{"compound": "Sc4Nb4F27", "space_group": "P-1", "system": "element: F, temperature: 800, vacancies: 0", "method": "PET-OMat corrected by r2SCAN, by classical dynamics", "activation energy of F's diffusion in the perfect crystal, in dynamics under a potential corrected by DFT [eV]": 0.35}